According to DFT-PBEsol, the band of the O-H stretch of OH bonded to Ta (3 modes per cell) at the reacting site before the step Ta-O-H* + HfCl4 → Ta-O-HfCl3* + HCl (earlier: TaCl5 binds at O-H and loses Cl as HCl, then H2O replaces the grafted group's Cl with OH, releasing HCl (four times)) on alpha-cristobalite SiO2 (101) surface carrying 4.9 × 10¹⁴ single silanols/cm² (1.6 nm² cell) has a ⟨d⟩ of the stretching bonds of 0.972 angstrom.